Simulation summary

formula; case; theory; remark; energy as a hydroxyl beside two trapped electrons less that as a hydride (charge -1) [eV]
interstitial H in non-crystalline In2O3; site-averaged; DD-PBE0; "a learned potential made the glass; not checked against measurements; some of its traps are shallow in r2SCAN, and may ionise in a larger cell"; -0.67
interstitial H in amorphous In-Ga-Zn oxide (In:Ga:Zn = 4:2:3); mean over sites; HISS; "a learned potential made the glass; not checked against measurements; some of its traps are shallow in r2SCAN, and may ionise in a larger cell"; -0.31